| Compound | Symmetry | Functional | Result | observed |
|---|---|---|---|---|
| CaYPtCu | F-43m | r²SCAN | electrons per atom (filled shells, Y 4d) 2.3; band centre from the Fermi level (filled shells, Y 4d) -2.36 eV; electrons per atom (filled shells, Pt 5d) 9.2; band centre from the Fermi level (filled shells, Pt 5d) -3.31 eV; electrons per atom (filled shells, Cu 3d) 9.8; band centre from the Fermi level (filled shells, Cu 3d) -2.99 eV | - |
| AgAl5Te8 | P-42m | r2SCAN+rVV10 | electron mass (in the ab plane) 0.49 m_e; electron mass (along c) 0.57 m_e | - |
| BaMn(AsO4)2 | C2/m | r2SCAN+U | electron density of states mass 16 m_e; effective density of conduction states at 300 K 1.6e+21 per cm³; distance to the next conduction band of its spin 0.05 eV; hole mass 6.1 m_e; hole density of states mass 9.9 m_e; effective density of valence states at 300 K 7.8e+20 per cm³ | - |
| chromium(IV) fluoride (CrF4) | P21/c | r2SCAN+U+rVV10 | electron mass (at 11° from a) 2.4 m_e; electron mass (along b) 16 m_e; electron mass (at 11° from the normal to the ab plane) 21 m_e | - |
| La2PtZn | P21/m | r²SCAN | elastic constant (C11) 75.3 GPa; elastic constant (C12) 49.9 GPa; elastic constant (C13) 52.3 GPa; elastic constant (C22) 85.5 GPa; elastic constant (C23) 52.8 GPa; elastic constant (C33) 72.8 GPa | - |
| TlOsO3 | R-3 | r2SCAN+rVV10 | mean electron mass 5.70 m_e | - |
| ScNiZnIn | F-43m | r²SCAN | permittivity at 633 nm (ε1) -1.4; permittivity at 633 nm (ε2) 13 | - |
| CuScSnSe3 | C2/m | r²SCAN | calculated band gap 0.47 eV | - |
| PdH6C4O4 | P21/m | r2SCAN+rVV10 shifted to the HSE06 gap | refractive index at long wavelengths 1.67; electronic permittivity 2.79; refractive index at 589 nm 1.70; birefringence at long wavelengths 0.070; birefringence at 589 nm 0.071; onset of direct absorption at 1 per μm 4.69 eV | - |
| manganic fluoride (MnF3) | C2/c | r2SCAN+U | hole mass (at 11° from the normal to the bc plane) 1.6 m_e; hole mass (at 11° from c) 3.3 m_e; hole mass (along b) 4.7 m_e | - |
| TlHCO2 | Pnna | r²SCAN | electrons per atom (filled shells, C 2p) 2.0; band centre from the valence band top (filled shells, C 2p) -6.41 eV; electrons per atom (filled shells, O 2p) 4.7; band centre from the valence band top (filled shells, O 2p) -3.49 eV | - |
| LaMgCoAl2 | P4/mmm | r²SCAN | absorption of a small sphere in water (400 to 700 nm) 12 μm²/μm³; absorption of a small sphere in water (700 to 1350 nm) 4.8 μm²/μm³ | - |
| HfNbPt4 | C2/m | r²SCAN | quadrupole coupling size (Nb) 10.5 MHz; highest NQR line (Nb) 1.73 MHz | - |
| Zr2Nb4C3P3 | C2/c | r²SCAN | nearest neighbours (Nb–C) 2.24 Å; nearest neighbours (Zr–C) 2.31 Å; nearest neighbours (Nb–P) 2.60 Å | - |
| silver(I) selenite (Ag2SeO3) | P21/c | r²SCAN | shear modulus 8.4 GPa; Young's modulus 23.8 GPa; Poisson ratio 0.41; density 6.53 g/cm³; hydrostatic bulk modulus 44.7 GPa; universal anisotropy index 0.95 | density = 5.93 g/cm³ (298 K) |
| Sr2Pt6GaGe | C2/m | r²SCAN | states at Fermi level with spin-orbit coupling 0.33 per eV per atom | - |